First-principles data

Q: What does PBEsol+DMFT give for Nb$_2$Pd (space group I4/mcm)?
A: The maximum dynamically screened moment of a d shell in the paramagnetic state is 0.177 Bohr magnetons, the largest instantaneous d-shell moment m$_{inst}$ is 1.775 Bohr magnetons and the mass enhancement factor is 1.144.

Task: estimate the PBEsol+DMFT result for ScNb$_3$Zr$_2$ (space group P-62m).
Answer: maximum dynamically screened moment of a d shell in the paramagnetic state 0.179 Bohr magnetons, largest instantaneous d-shell moment m$_{inst}$ 1.785 Bohr magnetons and mass enhancement factor 1.096

Task: estimate the PBEsol+DMFT result for NbRh (space group P4/mmm) (-0.8% (100) biaxial strain).
Answer: maximum dynamically screened moment of a d shell in the paramagnetic state 0.127 Bohr magnetons, largest instantaneous d-shell moment m$_{inst}$ 1.728 Bohr magnetons and mass enhancement factor 1.126

Q: What does PBEsol+DMFT give for FeRh$_2$In (space group P4/mmm) (at 6 GPa)?
A: The maximum dynamically screened moment of a d shell in the paramagnetic state is 2.977 Bohr magnetons and the largest instantaneous d-shell moment m$_{inst}$ is 3.108 Bohr magnetons.

Q: What does PBEsol+DMFT give for FePtF$_6$ (space group R-3) (same cell size and shape as CuPtF$_6$)?
A: The maximum dynamically screened moment of a d shell in the paramagnetic state is 3.836 Bohr magnetons and the largest instantaneous d-shell moment m$_{inst}$ is 3.864 Bohr magnetons.

Q: What does PBEsol+DMFT give for palladium diphosphide (PdP$_2$) (space group C2/c) (-1.6% uniaxial strain parallel to [001])?
A: The maximum dynamically screened moment of a d shell in the paramagnetic state is 0.000 Bohr magnetons and the largest instantaneous d-shell moment m$_{inst}$ is 0.769 Bohr magnetons.

Q: What does PBEsol+DMFT give for Ti$_6$O (space group P-31m)?
A: The maximum dynamically screened moment of a d shell in the paramagnetic state is 0.139 Bohr magnetons, the largest instantaneous d-shell moment m$_{inst}$ is 1.648 Bohr magnetons and the mass enhancement factor is 1.248.

Q: What does PBEsol+DMFT give for InGeCrF$_6$ (space group P3) (+1.5% uniaxial strain parallel to [11-20])?
A: The maximum dynamically screened moment of a d shell in the paramagnetic state is 2.960 Bohr magnetons and the largest instantaneous d-shell moment m$_{inst}$ is 3.041 Bohr magnetons.

Q: What does PBEsol+DMFT give for Ta$_2$NbB$_6$ (space group P6/mmm)?
A: The maximum dynamically screened moment of a d shell in the paramagnetic state is 0.055 Bohr magnetons, the largest instantaneous d-shell moment m$_{inst}$ is 1.677 Bohr magnetons and the mass enhancement factor is 1.025.

Q: What does PBEsol+DMFT give for ThCr2Si2-type LaCo$_2$Si$_2$ (space group I4/mmm)?
A: The maximum dynamically screened moment of a d shell in the paramagnetic state is 0.189 Bohr magnetons, the largest instantaneous d-shell moment m$_{inst}$ is 1.395 Bohr magnetons and the mass enhancement factor is 1.280.

Task: estimate the PBEsol+DMFT result for In$_2$MnZnF$_6$ (space group Fm-3m) (+2% biaxial strain parallel to (110), zero out-of-plane strain).
Answer: maximum dynamically screened moment of a d shell in the paramagnetic state 4.919 Bohr magnetons and largest instantaneous d-shell moment m$_{inst}$ 4.927 Bohr magnetons

Q: What does PBEsol+DMFT give for Ru$_2$AuAl$_3$ (space group Cmmm)?
A: The maximum dynamically screened moment of a d shell in the paramagnetic state is 0.074 Bohr magnetons, the largest instantaneous d-shell moment m$_{inst}$ is 1.361 Bohr magnetons and the mass enhancement factor is 1.099.